aluminium (space group Fm-3m, #225), randomly placed Nb atoms on Al sites, defect-to-lattice-site ratio 2.9:100
functional: DFT-PBEsol
typical d_NN(Nb–Nb): 4.41 Å
typical nearest-neighbor distance from Nb to Al: 2.79 Å
typical d_NN(Al–Al): 2.81 Å

nitrogen segregated at the Cu(001)∥TiN(001) coincidence interface, Γ = 1/0.83 atoms/nm², 13:9 interface supercell, twisted by 33.7°, TiN lattice strained 1.5% and 1.5%
functional: RPBE
remark: the same calculation in r2SCAN missed its lab check; an idealized interface, with no sites tried inside the TiN
change in Griffith work of interfacial separation per solute atom (Rice-Wang, negative if embrittling), solute on the TiN fracture surface: 0.30 eV

clean GaP (001) 2×4 mixed-dimer structure, reaction Si2H6(g) → SiH3* + SiH3* (dissociative adsorption; SiH3 goes to the Ga atom and SiH3 to the P atom) at the two atoms of one dimer (bare Ga and bare P), 2.36 nm² surface cell
functional: r²SCAN+rVV10
outward dipole moment of the cell at the transition state relative to the unreacted surface: -0.35 e Å
q_Hirshfeld(reacting Ga) at the TS: 0.11 e
q_Hirshfeld(reacting P) at the TS: -0.10 e

(Li, V) co-doped layered hexagonal AlN with 12.5% Li and 12.5% V on the cation sites, layers held flat, fully relaxed, single Al36Li6V6N48 SQS
functional: DFT-PBEsol
remark: not checked against measurements
cell length a: 3.315 Å
unit-cell parameter c: 4.159 Å

replacement of H2O in [RhCl3(H2O)3] by Cl⁻ to form [RhCl4(H2O)2]⁻ in aqueous solution
functional: ωB97M-V/SMD//B3LYP-D4 with 12 explicit outer waters plus a DLPNO-CCSD(T) correction found without them
remark: the same calculation in ωB97M-V/SMD missed its lab check; the method's mean absolute error on like measurements is 2.3 log units
base-10 logarithm of the binding constant K at 25 °C: -0.5

monoclinic zirconium(IV) oxide, rhodium substitutional on zirconium, charge 0, spin 1/2, about C1 symmetry, nucleus: Rh with 6 O at 1.90 to 2.21 Å, part of the defect and with the most spin
functional: PBEsol on HSE06 geometries
remark: transition-metal guests' couplings missed their lab check; the orbital term is left out, and may be large
isotropic ¹⁰³Rh hyperfine coupling a: 26.0 MHz
anisotropic ¹⁰³Rh hyperfine constant b (A∥ = a + 2b): 20.9 MHz

polar orthorhombic (Pca21) Hf0.5Zr0.5O2 with Sn on 6.25% of the cation sites, (111) film at 0% biaxial strain, one quasi-random Hf15Zr15Sn2O64 cell, uniform polarization reversal with the polar and spacer layers swapping roles
functional: HSE06 on r²SCAN+rVV10 geometries
remark: another path to the same state is lower
computed band gap (at the transition state): 5.8 eV

clean (0001) face of Al2O3 in the alpha phase, surface Al atom (bonded to 3 O, and to Cl of the adsorbate; 0.5 Å above the adsorbate-free surface's top heavy atom; one of 2 alike) beside reacted SiCl2 (split into Si (on O) and 2 × Cl (on Al)), areal coverage of 0.73 per square nanometer
functional: r²SCAN+rVV10
remark: other products may be lower
shortest Al–O bond length: 1.72 Å
largest bonded Al–O distance: 1.88 Å
aluminum–chlorine bond distance to the adsorbate: 2.11 Å